{"compound": "N-modified Cu(111) (1.5 N nm⁻² added to the bare surface)", "system": "recoil ejection of N from the surface, outermost N atom with 3 N-Cu bonds to the surface, 3.786 eV recoil along the outward surface normal, 0.66 nm² cell, 0 K, single trajectory", "method": "r²SCAN molecular dynamics", "height gained by the nitrogen atom after 7.93 fs [angstrom]": 0.53, "height gained by the nitrogen atom after 18.96 fs [angstrom]": 1.05, "height gained by the nitrogen atom after 34.93 fs [angstrom]": 1.55, "height gained by the nitrogen atom after 54.58 fs [angstrom]": 2.00, "height gained by the nitrogen atom after 82.65 fs [angstrom]": 2.51}